DFT results

optB88-vdW//rev-vdW-DF2 gives the surface reaction Sc(C₂H₄)Cl₂_ads → ScCl₂_ads + C₂H₄_ads at the Al/Sc-terminated (111) surface of Al₃Sc (remark: the same calculation in rev-vdW-DF2 missed its lab check) an Ea from the adsorbed reactant of 0.38 eV.
RPBE//rev-vdW-DF2 gives TiCl₃(ads) → TiCl₂(ads) + Cl(ads) on Al-terminated Al₃Ti(110) an Ea from the adsorbed reactant of 0.30 eV.
optB88-vdW//rev-vdW-DF2 gives the surface dissociation step CH₃NH₂* + * → CH₂NH₂* + H* on Al/Ni-terminated NiAl(110) (remark: the same calculation in rev-vdW-DF2 missed its lab check) an Ea from the adsorbed reactant of 1.52 eV and a transition-state energy relative to the gas-phase reactant of 0.41 eV.
optB88-vdW//rev-vdW-DF2 gives the reaction Pt(Cp)* → Pt* + (Cp)* on Si-terminated PtSi(011) (axes b < a < c) (remark: the same calculation in rev-vdW-DF2 missed its lab check; the saddle has no imaginary mode on a rigid slab) an Ea from the adsorbed reactant of 0.57 eV.
optB88-vdW//rev-vdW-DF2 gives the surface reaction Al(acac)(ads) → Al(ads) + acac(ads) on Mo(110) (acac: acetylacetonate) (remark: the same calculation in rev-vdW-DF2 missed its lab check; DFT didn't follow the whole path) an Ea from the adsorbed reactant of 0.61 eV.
rev-vdW-DF2 gives the reaction Co(Cp)* → Co(cyclo[CCHCHCHCH])* + H* on Si-terminated CoSi2(111) precovered with 2.0 Co(Cp) per nm² (1.49 nm² cell) (remark: this method missed its lab check on clean surfaces' barriers; only an estimate, as no saddle converged) an Ea from the adsorbed reactant of 1.85 eV and a reverse barrier referenced to the products adsorbed separately of 1.44 eV.
RPBE//rev-vdW-DF2 gives CH₃C(CH₂)CHC(CH₂)(CH₃)O* dissociation into CH₃C(CH)CH₂* and CH₃C(CH₂)O* on Ru(10-15) an Ea from the adsorbed reactant of 0.75 eV.
optB88-vdW//rev-vdW-DF2 predicts that the reaction SiF₂N(CH₃)₂* → N(CH₃)₂* + SiF₂* on Ni-terminated δ-Ni₂Si(100) (axes b < a < c) (remark: the same calculation in rev-vdW-DF2 missed its lab check) has an Ea from the adsorbed reactant of 1.28 eV.